ErWO4Cl (C2/m), U: 5, valence: 3 by r2SCAN+U, with Er³⁺ and U = 5 eV -> position of the highest filled 4f level by r2SCAN+U -3.8 eV, position of the lowest empty 4f level by r2SCAN+U 4.7 eV
PbThO4 (#13) by HSE06+D3 -> magnetic moment 0.0 μB/atom